[SevenNet-l3i5 (machine-learned potential)] Ca1 F2 Hf1 O2 [R3m]: elastic constant C44 = 73.54 GPa, Poisson's ratio (Hill) = 0.298, longitudinal wave speed c_L in a polycrystal = 5.628 km s⁻¹, isotropic aggregate V_S = 3.021 km s⁻¹, θ_D from elastic constants = 432.9 K
[r²SCAN] La1 O3 Sc1 [P3m1], at 1.5 GPa: lattice constant a = 3.688 Å, c-axis lattice parameter = 5.822 Å, volumetric mass density = 5.614 g/cm^3, nearest-neighbor distance averaged over all atoms = 2.192 Å, min. La–1NN distance = 2.341 Å, maximum first-shell La–neighbour separation r_max = 2.745 Å; vs experiment: La1 O3 Sc1 (perovskite, Pnma) at ambient pressure: density = 5.786 g/cm³ (from unit-cell volume)
[GW (G0W0 from PBE)] In1 N4 Sc3 [Cmmm]: calculated band-gap energy = 1.7 eV
[HSE06@PBE] Al5 Ga3 N8 [P-4], -1.2% biaxial strain in the (100) plane: calculated band-gap energy = 4.4 eV